Calculated properties

Formula & Symmetry & System & Method & Remark & Result \\
\hline
ordered Hf0.5Zr0.5O2 & P21 & Li replacing Zr (LiZr), an ordered alloy & G0W0@r2SCAN + r2SCAN relaxation energies & the host's gap may be too narrow; the carriers probably lie mostly on the host's atoms; not converged with the cell's size; not checked against measurements & charge-state transition level (-/3-) referenced to the VBM 1.62 eV \\
bixbyite In2O3 & Ia-3 & N on O's site next to interstitial H, net spin 1 μB at charge +1 and 0 μB at charge 0, in a metastable form at charge +1 & HSE06 & one charge is never the lowest (negative U) & charge-state transition level (+/0) referenced to the VBM 0.81 eV; charge-state transition level (+/0) under the CBM 1.80 eV \\
ordered Sc0.125Al0.875N & Cm & interstitial Cl (Cl_i), an ordered alloy & r2SCAN with HSE06 band edges & a lower state may be missing; not converged with the cell's size; the host's gap may be too narrow; the guest may have taken a host atom's site & charge-state transition level (2+/+) referenced to the VBM 1.08 eV; charge-state transition level (2+/+) under the CBM 4.26 eV \\
rutile TiO2 & P42/mnm & Cr replacing Ti (CrTi), net spin 2 μB at charge 0 and 3 μB at charge -1 & DD-r2SCAN & depends on the cell's size & charge-state transition level (0/-) referenced to the VBM 0.99 eV; charge-state transition level (0/-) under the CBM 2.48 eV \\